RPBE + Boltzmann transport gives Cu3Sn (P63/mmc) (remark: the same calculation in r2SCAN missed its lab check) a phonon-limited resistivity at 295 K (along a) of 8.95 μΩ cm, a phonon-limited resistivity at 295 K (along c) of 7.65 μΩ cm and a phonon-limited resistivity at 295 K (averaged over directions) of 8.47 μΩ cm.

RPBE + Boltzmann transport with electron-phonon scattering predicts that YPb3 (Pm-3m) (remark: the same calculation in r2SCAN missed its lab check; may not be converged) has a phonon-limited resistivity at 295 K of 33.4 μΩ cm and an electron mean free path at 295 K, as ρλ over the phonon-limited resistivity of 3.17 nm.